Simulation summary

[SOGGA11] tetragonal GaGeMn (P4/nmm, tetragonal), substitutional platinum on the germanium site, 1 in 8 (remark: doubtful: it includes the strain energy of another functional's geometry): energy of substitution = -0.87 eV
[LDA] TiW4 (I4/m) (remark: doubtful: it includes the strain energy of another functional's geometry): formation energy = -0.09 eV/atom
[SevenNet-l3i5+D3(BJ) (machine-learned potential)] monoclinic Ca₅SrTe₆ (C2/m, monoclinic), substitutional iodine on the tellurium site (site 1 of 2), 1 in 18: energy of substitution = -0.56 eV
[r2SCAN+SOC] orthorhombic IrPtSi₂Zr₂ (Pmn2₁, orthorhombic), (100) surface plane, 7.8 Å film (remark: doubtful: it includes the strain energy of another functional's geometry): E_surf = 2.47 J m⁻²
[r²SCAN] Al2SnTe (I-42d): C44 = 33.14 GPa, Poisson's ratio from the Hill-averaged bulk and shear moduli = 0.263, speed of sound (longitudinal, polycrystalline) = 4.467 km s⁻¹, aggregate shear-wave velocity V_S = 2.535 km s⁻¹, elastic Debye temperature θ_D = 269.2 K
[SevenNet-0 (machine-learned potential)] tetragonal Mg₅Pd (P4/mmm, tetragonal), (101) surface plane, 12.4 Å film: E_surf = 0.73 J m⁻²
[MACE-MPA-0 (machine-learned potential)] tetragonal Ni₂P₂Sr (I4/mmm, tetragonal) (remark: without LO-TO splitting): top zone-centre optical mode = 288 1/cm
[r²SCAN] AlB2-type HfB2 (P6/mmm), (11-20) surface, 9.4 Å film: work function φ = 4.31 eV; vs measured: HfB2 (P6/mmm): work function = 3.6 eV (298 K)
[WC] monoclinic Co₃Ge₄HfPd₃ (Pm, monoclinic) (remark: doubtful: it includes the strain energy of another functional's geometry): formation energy = -0.37 eV/atom
[rev-vdW-DF2] tetragonal RhSn₂ (I4/mcm, tetragonal), (101) surface plane, 8.5 Å film (remark: doubtful): DOS near E_F (about ±0.2 eV) = 0.559 states/eV per atom
[HSE06] rhombohedral Hf₃N (R3̄c, rhombohedral), (101̄0) surface plane, 8.0 Å film: work function φ = 3.16 eV
[r²SCAN] tetragonal In₂Se₄Zn (P4̄2m, tetragonal): cell length a = 5.800 Å, c-axis length = 5.703 Å